Calculated properties

Compound & Case & Functional & Remark & Stable defect charge at EF − EV = 0, with EV that of GaAs [e] & Lowest-energy charge state with the Fermi level at the GaAs CBM [e] \\
\hline
H interstitial in the interfacial region of Al2O3 on As-terminated (001) GaAs & 4.4 Å into the amorphous Al2O3 from interface 1, the upper As-terminated (001) face of GaAs against Al2O3, bonded to 1 O at charge +1, bonded to 1 Al at charge -1 & HISS & one site in one model; shallow levels aren't counted; its depth differs with its charge & 1 & -1 \\